{"formula": "rhombohedral In3GaAl2N6", "sg": "R3", "case": "point defect Al_{In}⁰, 24-atom cell, from the pure elements", "xc": "r²SCAN", "formation energy E_f [eV]": -3.30}
{"formula": "tetragonal RbNaTa2O6", "sg": "P4/mmm", "case": "point defect H_{i}⁰, 30-atom cell", "xc": "SCAN", "theoretical widest band gap in the vicinity of the Fermi level [eV]": 2.622, "theoretical HOMO-LUMO gap [eV]": 0.000}
{"formula": "MnNi3Ga2", "sg": "P-3m1", "case": "(10-10) surface, 14.0 Å film", "xc": "r²SCAN", "magnetic moment [μB/atom]": 0.75}
{"formula": "monoclinic Sr2CuAsO", "sg": "P2_1/m", "xc": "r²SCAN", "me* [mₑ]": 0.75}